crystal	space group	case	functional	DOS within ~0.2 eV of EF [states/eV per atom]
B2 RuTi	Pm-3m	(110) surface, 10.9 Å film	DFT-PBEsol	0.698
(111) La₃Sn surface	Pm3̄m	8.7 Å film	LDA (VWN)	1.425